DFT results

With r²SCAN, we obtain for Sr2HgF6 in Immm, orthorhombic an E(VB) − E(VB−1) of 0.08 eV.
With r²SCAN, we obtain for fluor-topaz (Al2SiO4F2) an E(VB) − E(VB−1) of 0.00 eV.
Calculations on LaGaSe2 in P2_1/m, monoclinic with r²SCAN+rVV10 yield an E(VB) − E(VB−1) of 0.33 eV.
Calculations on CuPdGaO4 in Imma, orthorhombic with r²SCAN yield an E(VB) − E(VB−1) of 0.00 eV.
With r²SCAN, we obtain for Mg2SnGeN4 in Pmn2_1, orthorhombic an E(VB) − E(VB−1) of 0.02 eV.
With r²SCAN, we obtain for BiRhTeO6 in P-31c, trigonal an E(VB) − E(VB−1) of 0.17 eV.
With r²SCAN+rVV10, we obtain for RbAgAl2Br8 in P-3, trigonal an E(VB) − E(VB−1) of 0.00 eV.
Calculations on C18H16F4N2 in P-1, triclinic with r²SCAN+rVV10 yield an E(VB) − E(VB−1) of 0.00 eV.
With r²SCAN+rVV10, we obtain for Li3DyEr2Te6 in C2/m, monoclinic an E(VB) − E(VB−1) of 0.00 eV.
With r²SCAN, we obtain for TlInGa2F8 in P-3m1, trigonal an E(VB) − E(VB−1) of 1.46 eV.
With r²SCAN, we obtain for Ba3LaRhO6 in R-3c, rhombohedral an E(VB) − E(VB−1) of 0.00 eV.
With r²SCAN+rVV10, we obtain for K6H2Cl3F in C2/m, monoclinic an E(VB) − E(VB−1) of 0.01 eV.
Calculations on Cs2PbHg2Te4 in C2/m with r²SCAN+rVV10 yield an E(VB) − E(VB−1) of 0.36 eV.
With r²SCAN, we obtain for SrLa2O4 in Cmcm, orthorhombic an E(VB) − E(VB−1) of 0.12 eV.
Calculations on Li2GeS3 in Cmc2_1, orthorhombic with r²SCAN yield an E(VB) − E(VB−1) of 0.00 eV.
With r²SCAN+rVV10, we obtain for C31H16BF13N2 in P1 an E(VB) − E(VB−1) of 0.87 eV.